Formula & Space group & Case & Functional & Remark & Result \\
\hline
Al2 In3 N3 P2 & No. 8 & - & r²SCAN & - & lattice constant a 18.58 Å; b-axis length 3.609 Å; lattice parameter c 5.136 Å; density 4.994 g/cm^3; average nearest-neighbor distance ⟨d$_{NN}$⟩ 2.091 Å; lattice parameter β (conventional cell) 104.0 degrees \\
Si1 Zn3 Zr2 & No. 25 & keeping the Zr$_{2}$Zn$_{3}$Ga lattice & GGA-PBEsol & without LO-TO splitting & highest optical phonon frequency at Γ 330 cm⁻¹ \\